Simulation summary

With PET-OMAD-S (machine-learned potential), we obtain for AuTlI4 (P21/c) (remark: doubtful: it includes the strain energy of another functional's geometry) a ΔHf of -0.36 eV per atom. Calculations on a neutral sulfur-site vacancy (VS) (next to 3 Cd and 1 Zn) in ZnCd2MgS4 (P3m1) (32-atom supercell, elemental reference states) with DFT-PBEsol yield a formation energy E_f of 2.65 eV. With SevenNet-0 (machine-learned potential), we obtain for a (100)-oriented tetragonal perovskite strontium hafnate surface (11.4 Å thick film) a specific surface energy of 1.15 J/m². With SevenNet-0 (machine-learned potential), we obtain for bismuth incorporated on the germanium sublattice (BiGe) (site 1 of 2) in ordered Ge0.75Si0.25O2 (C2/m) (1 of 9 replaced) a substitution energy E_sub of 3.91 eV.